When an O atom (bonded to 3 In and 1 Zn; 3.46 Å from the defect) at an O vacancy holding one H (charge +1; as H on metal; the missing O was bonded to 4 In; nearest metals In at 2.0 Å, In at 2.3 Å, In at 2.4 Å, In at 2.4 Å and In at 3.4 Å) in amorphous oxide with a metal composition of In:Ga:Zn = 3:1:2 is calculated with DFT-r2SCAN (remark: not checked against measurements; a learned potential made the glass; the structure isn't a minimum in HSE06; includes a lasting rearrangement of the glass; without the cell's charged background, about 0.2 eV higher per unit of positive charge; with the core hole its sign may differ), the initial-state ΔBE(O 1s) vs. the O mean in the defect-free film is 0.08 eV and the initial-state O 1s core-level binding energy shift relative to the same atom in the defect-free structure is 0.06 eV.
We ran transition-state theory on ωB97M-V//r2SCAN+rVV10 on the reaction C4H12NSi* + H2 → C4H13NSi + H* at a full inhibitor layer of bis(dimethylamino)dimethylsilane (bound by SiMe2(NMe2)2 + H* → SiC4H12N* + C2H7N; 3.1 per nm²) on amorphous Ta2O5 with 4.7 OH per nm² (1.27 nm² cell, gas at 10 Pa) (remark: r2SCAN+rVV10 missed its lab check on layers' densities and losses; from a constrained structure, not a true saddle; one patch of a glass that a learned potential made; the slab has a lower form; with estimated vibrations) and found that its base-10 logarithm of the unimolecular rate constant from the adsorbed state in s⁻¹ at 250 °C is -15.0.
When an In atom (with a share of the trapped electrons; neighbours O at 2.09, 2.13, 2.31 and 2.32 Å; nearest metal Zn at 2.60 Å; 4.65 Å from the defect) at interstitial H (charge -1; as a hydroxyl; nearest metals Zn at 2.4 Å, Zn at 2.5 Å, Zn at 2.6 Å, Ga at 2.6 Å and Zn at 3.0 Å) in amorphous oxide with a metal composition of In:Ga:Zn = 1:3:6 is calculated with DFT-r2SCAN (remark: such values missed their lab check, which had only other elements; a learned potential made the glass; metals trap two of the electrons, and in HSE06 such forms are almost never as stable as charge +1; includes a lasting rearrangement of the glass), the ¹¹⁵In C_Q is -394 MHz and the quadrupolar asymmetry is 0.04.
We ran harmonic transition-state theory on rev-vdW-DF2 on CH3OH* → CH2OH* + H* on the Si-terminated tetragonal WSi2(112) surface (remark: this method missed its lab check on barriers) and found that its decadic logarithm of the forward rate coefficient in s⁻¹ at 200 °C is -2.2, its decadic logarithm of the forward rate coefficient in s⁻¹ at 300 °C is 0.5, its decadic logarithm of the forward rate coefficient in s⁻¹ at 400 °C is 2.3, its log10 of the backward rate constant in site⁻¹ s⁻¹ at 300 °C and unit coverages is -4.0 and its log₁₀ of the surface reaction probability per collision from the gas phase at 300 °C is -9.9.
We ran B2GP-PLYP-D3(BJ)//ωB97X-D3(BJ) on gaseous AlCl2(OiPr) (name: dichloro(isopropoxo)aluminium) (remark: not checked against measurements) and found that its vertical ionisation energy (VIE) is 10.86 eV, its adiabatic ionization potential is 9.87 eV, its adiabatic electron affinity is 0.89 eV and its anion vertical detachment energy is 2.32 eV.
We ran RPBE//rev-vdW-DF2 on the surface reaction CH3CCH_ads → CH2CCH_ads + H_ads on TiN(100), N/Ti termination (remark: not checked against measurements) and found that its surface reaction energy ΔE, each adsorbate in its own cell is 0.08 eV.
We ran r2SCAN+rVV10 on a rearranged form of amorphous InGaZnO4 with OH, after replacing 0.9 OH per nm² by Br (1.16 nm² cell) (remark: one patch of a glass that a learned potential made) and found that its Q_Bader (mean, before modification) of surface In that ends up bonded to 1 added Br is 1.98 e, its Q_Bader (mean, after modification) of surface In bonded to 1 added Br is 1.89 e, its mean d(In–O) of intact back bonds, pre-modification, surface In receiving 1 added Br is 2.209 Å and its average backbond length to O after the modification for surface In bound to 1 of the added Br (intact backbonds only) is 2.217 Å.
We ran r2SCAN ΔSCF on r2SCAN+rVV10 geometries on an F atom (bonded to Cl, and to Hf of the surface) of intact adsorbed ClF3 on hydroxylated monoclinic HfO2(-111) surface (2.3 terminal OH/nm², 2.3 bridging OH/nm²) (adsorbed at a surface density of 0.76 × 10¹⁴ per cm²) (remark: its lab check passed, but had no case like this; partly dissociated, with a bond stretched by over 18%; at best metastable, as a reacted form is lower; less sure, as electrons probably drifted into a level that the hole pulls down) and found that its F 1s binding energy (referenced to the vacuum level of the adsorbate-free surface, calibrated to one measured line) is 690.91 eV.
We ran LC-ωPBE-D3(BJ)/SMD//B3LYP-D4 on HF-induced splitting of SiH3-GeH3 (SiGe model cluster) at its Si–Ge bond under aqueous conditions (3 additional explicit waters, etchant concentration 1 mol/L, associative mechanism, alternative to the lowest-energy path located) (remark: this method missed its lab check; rough, as a constrained structure stands in for a saddle; ωB97M-V's barriers for Ge and SiGe are far above those from measured etch rates) and found that its activation free energy at 25 °C (largest rise from the reactants or any earlier minimum) is 107.8 kJ/mol.
When an additional Bi atom in carbon-doped oxide (SiCOH) with one methyl per Si atom (q = 0, mean over supercells) is calculated with HSE06 on r2SCAN geometries (remark: not checked against measurements; the glass is a bond-switching model), the migration barrier over 10 Å from the lowest-energy site is 1.56 eV.
When the gas-phase reaction e + GaH3(AsH3) → AsH3⁺ + GaH3 + 2e is calculated with r2SCAN-D4//ωB97X-D3(BJ) (remark: not checked against measurements), the 0 K thermochemical limit for the reaction is 10.15 eV.
We ran HSE06 ΔSCF on r2SCAN+rVV10 geometries on a C atom (bonded to 3 H and Al; one of 2 alike) of intact adsorbed AlMe2Cl on α-cristobalite SiO2(101) with 2.4 OSiMe3 and 2.4 OH per nm² (coverage 0.61 per nm²) (remark: not checked against measurements; one of several forms of this termination) and found that its C 1s core-level shift (CLS) referenced to C coordinated by 3 H and Al in the free AlMe2Cl molecule is -1.89 eV.
When intermetallic Li2CuSn2 (space group No. 141) (r2SCAN-relaxed structure) is calculated with LAK + Boltzmann transport with a constant relaxation time (remark: the same calculation in r2SCAN missed its lab check on Hall coefficients for a constant mean free path), the ordinary low-field Hall coefficient RH for B ∥ a at 295 K (negative for electrons) is 3.70 ×10⁻¹⁰ m³/C, the ordinary weak-field Hall coefficient at 295 K with the field along the c axis (negative for electron-like carriers) is 1.94 ×10⁻¹⁰ m³/C and the direction-averaged initial slope dρ_H/dB of the ordinary Hall resistivity at 295 K (negative if electron-like) is 3.11 ×10⁻¹⁰ m³/C.
We ran DD-r2SCAN on silver at a substitutional site (AgSi) in c-elemental silicon (ground-state structure at each charge state q) (remark: the spin is unsure) and found that its defect relaxation volume in charge state -1 at EF = E_VBM is 3.3 Å3, its V_rel (q = -1, EF = CBM) is 6.1 Å3, its lowest (most negative or least positive) strain derivative of the formation energy among defect orientations, (001) biaxial tension, charge state -1, Fermi level at the valence band maximum is -180 meV/%, its (dE_f/dε_∥)_max over orientations, (001) biaxial strain, tension positive, q = -1, EF = E_VBM is 51 meV/%, its rate of change of the formation energy with uniaxial-stress tensile strain along [110], q = -1, Fermi energy at the valence band edge, lowest value over orientations is -84 meV/% and its max. dE_f/dε over orientations (uniaxial stress ∥ [110], tensile ε > 0, q = -1, EF = E_VBM) is 24 meV/%.
We ran PBE0-D3(BJ)/SMD//B3LYP-D4 on the reaction between HCl and Sc(OH)2(OScF(OH)(H2O))(H2O) in water yielding ScFCl(OH)(H2O) and Sc(OH)3(H2O) (1 molar in pure water, molecules treated as undissociated, explicit solvent omitted) (remark: checked against only a few measurements) and found that its ΔrG(25 °C) is -24.7 kJ/mol.
When the dissociation of RhO(hfac)* into RhO* and hfac* on Rh(111) (hfac: hexafluoroacetylacetonate) is calculated with harmonic transition-state theory on optB88-vdW//rev-vdW-DF2 (remark: the same calculation in rev-vdW-DF2 missed its lab check on barriers), the decadic logarithm of the forward rate coefficient in s⁻¹ at 200 °C is 5.0, the decadic logarithm of the forward rate coefficient in s⁻¹ at 300 °C is 6.4, the decadic logarithm of the forward rate coefficient in s⁻¹ at 400 °C is 7.4 and the log10 of the backward rate constant in site⁻¹ s⁻¹ at 300 °C and unit coverages is 11.3.
We ran transition-state theory on optB88-vdW//r2SCAN+rVV10 (no better than guessing on published processes) on the initial uptake of MoOF4 after the inhibitor acetylacetone (enol) (100 Pa; a layer with a one-molecule gap in each cell wherever it stays) on bare Mo(110) vs. amorphous Si3N4 (4.3 nm⁻² NH2, 4.3 nm⁻² NH) (partial pressure of the precursor: 10 Pa) (remark: r2SCAN+rVV10 missed its lab check on sticking probabilities; first steps on ideal surfaces, not a film's selectivity; one patch of a glass that a learned potential made; the limits are for a further step that takes 1 s or no time; the slab has a lower form; this approach missed its lab check on selectivity; uptake on Mo(110) may be too high) and found that its log10 uptake-rate ratio, Mo(110) over Si3N4, at 550 °C (lower bound) is 6.7 and its maximum log10 ratio of uptake rates, Mo(110) over Si3N4, at 550 °C (upper bound) is 7.7.
When adsorbed CoCl2 + adsorbed Si → adsorbed CoCl + adsorbed SiCl on Si-terminated CoSi2(111) is calculated with harmonic transition-state theory on RPBE//rev-vdW-DF2, the log10 k_fwd (s⁻¹ per site, unit coverages) at 200 °C is 6.9, the log10 k_fwd (s⁻¹ per site, unit coverages) at 300 °C is 7.9, the log10 k_fwd (s⁻¹ per site, unit coverages) at 400 °C is 8.7 and the log10 of the backward rate constant in site⁻¹ s⁻¹ at 300 °C and unit coverages is 3.6.
We ran r2SCAN on r2SCAN+rVV10 geometries on an O atom (bonded to C; one of 3 alike) of intact adsorbed W(CO)6 on bare Mo(110) (coverage 0.89 per nm²) (remark: partly dissociated, with a bond stretched by over 18%) and found that its ground-state partial charge on O from Bader analysis is -1.12 e and its CLS_max − CLS_min for O 1s over like atoms (initial state) is 0.23 eV.
When the reaction SiMe2(NMe2)2 → SiMe2(NMe2)* + NMe2* (SiMe2(NMe2)2 = bis(dimethylamino)dimethylsilane) on a-Al2O3 (7.2 OH/nm²) (in-plane cell area 1.11 nm²) is calculated with rev-vdW-DF2//r2SCAN+rVV10 (remark: not checked against measurements; a product has no bond to the surface, and might desorb; one patch of a glass that a learned potential made; other bonds change too; the slab has a lower form), the E(adsorbed products) − E(separated reactants), with the surface annealed is -1.28 eV.
When the gas-phase reaction CH3C(CH2)NC(CH3)NCCH2 → CH3C(CH2)NCCH3 + CH2CN is calculated with ωB97M-V//PBE0-D3(BJ) (remark: not checked against measurements), the enthalpy of reaction at 298 K is 241.4 kJ/mol.
When fluorine on the oxygen site (FO) in anatase (titanium(IV) oxide) (under the most favourable growth conditions for the dopant, Δμ_F = -4.34 eV and Δμ_O = -3.99 eV relative to the elemental phases) is calculated with r2SCAN with HSE06 band edges (remark: not checked against measurements), the defect formation energy ΔHD,q (q = +1, EF = EV) is -3.54 eV and the formation energy (EF = Eg/2) is -1.72 eV.
When (La, F) co-doped rutile TiO2 with 1 La replacing Ti and 1 F replacing O in 8 formula units (most stable configuration found, cell and ions fully relaxed, P1 symmetry, ideal rutile axes (a ≤ b)) is calculated with r2SCAN+rVV10 (remark: this method missed its lab check; the rutile cell is partly reconstructed; the cell is polar, so this may be a frozen ferroelectric's response; undoped rutile TiO2 comes out much too soft), the frequency of the a-polarised soft phonon is 222 cm^-1, the soft-mode wavenumber along b is 222 cm^-1, the wavenumber of the soft transverse optical phonon polarised along c is 114 cm^-1, the fraction of the a-axis ionic permittivity due to the soft mode is 0.39, the soft-mode share of the b-axis lattice permittivity is 0.27 and the soft-mode fraction of the ionic dielectric tensor component ε_ion,cc is 0.21.
When the reaction Ru(C2H5)(Cp)* → Ru(Cp)* + C2H5* on Ru(10-11) is calculated with rev-vdW-DF2 (remark: the barrier may be far too high, as the path may not begin at the reactant's lowest pose), the length of the breaking Ru-C bond in the transition state is 2.38 Å, the abs(ν_imag) at the TS, rigid slab is 240 cm^-1, the net atomic Bader charges summed over the adsorbate in the transition state is -0.06 e and the zero-point vibrational energy correction to the forward reaction barrier is 0.04 eV.